| Compound | Space group | System | Functional | Remark | Theoretical band-gap energy [eV] | observed |
|---|---|---|---|---|---|---|
| trigonal TiMoS2Se2 | P3m1, no. 156 | -1.5% strain applied along the [11-20] axis | HSE06+D3(BJ) | - | 0.00 | - |
| triclinic C20H14N4 | P-1, no. 2 | external pressure of 6 GPa | GW (G0W0 from r2SCAN) | - | 3.16 | - |
| triclinic HfTi7O16 | P1, no. 1 | -2% strain applied along the [001] axis | evGW0@r2SCAN | - | 4.16 | - |
| tetragonal BaMgIn3 | I-4m2, no. 119 | - | AM05 | - | 0.00 | - |
| monoclinic ZrTiN2 | C2/m, no. 12 | - | HSE06 hybrid DFT | - | 0.00 | - |
| tetragonal Be2Cd3SSe4 | I-4m2, no. 119 | - | evGW0@r2SCAN | - | 2.17 | - |
| cubic magnesium hexafluorostannate | Fm-3m, no. 225 | constrained to the MgTiF6 lattice | LDA+U | - | 5.13 | - |
| orthorhombic Ba2ScNbO6 | Amm2, no. 38 | (010) biaxial strain, ε = -1.5% | DFT (PBEsol) | - | 1.26 | - |
| tetragonal Ga5AsSb4 | I-4, no. 82 | - | PBEsol+D3(BJ) | doubtful: the gap is so narrow that the bands may be crossed or inverted | 0.03 | GaAs0.2Sb0.8 (alloy, F-43m): band gap 0.68 eV (polycrystal, 300 K, optical) |
| orthorhombic LiMgIr4Sn4 | Pmm2, no. 25 | (001) biaxial strain, ε = -1.5% | BLYP | - | 0.00 | - |
| cubic NbMn2Ga | Fm-3m, no. 225 | constrained to the MoMn2Ga lattice | PBEsol+DMFT | - | 0.00 | - |
| monoclinic Pb3Cd2S2Te3 | Cm, no. 8 | - | TM | - | 0.42 | - |
| cubic Ag2CaGe | Fm-3m, no. 225 | - | r2SCAN meta-GGA | - | 0.00 | - |
| SrO | P63/mmc | +2% biaxial strain in the (11-20) plane, other dimensions held | TASK | - | 4.73 | unstrained SrO (Fm-3m): band gap 5.8 eV |
| monoclinic Co2Cu3NiAl6 | Pm, no. 6 | ε = +4.5% along [001], all other strain components zero | r2SCAN meta-GGA | - | 0.00 | - |
| tetragonal CuAgAs2N4 | I-4, no. 82 | constrained to the CuAgP2N4 lattice | DFT (PBEsol) | - | 0.50 | - |